PBEsol on HSE06 geometries predicts that the N-Ga pair (N_i–Ga_Al) in wurtzite AlN (charge +1, spin 1, about Cs symmetry, nucleus: Al with 4 N at 1.86 to 1.90 Å, 5.28 Å from the atom with the most spin, mean of 2 alike) (remark: the isotropic part lacks core polarization) has an isotropic component of the aluminum-27 hyperfine interaction of 6.33 MHz and a ²⁷Al anisotropic hyperfine constant b (A∥ = a + 2b) of 0.58 MHz.